1. Bi1 O8 Sb1 Sc2 (Immm, #71): MACE-MPA-0 (machine-learned potential) E_form -2.31 eV/atom
2. epsilon-FeSi (P2_13, #198), (001) slab, 8.8 Å film: WC (remark: doubtful) work function 4.47 eV